{"formula": "one N atom replacing one O atom in amorphous In-Zn oxide (In:Zn atomic ratio 1:5)", "case": "at an O site originally bonded to Zn at 1.93 Å, Zn at 1.99 Å, Zn at 2.04 Å, Zn at 2.07 Å", "xc": "HSE06 (relaxed in HSE06)", "remark": "a learned potential made the glass; not checked against measurements, and a related check on crystals missed; one site in one model", "V_O filling energy per ½N2 (charge 0 vacant, -1 occupied, εF at the CBM, negative if energy is released) [eV]": 0.91, "V_O filling energy per ½N2 (charge +2 vacant, -1 occupied, εF at the CBM, negative if energy is released) [eV]": 1.75}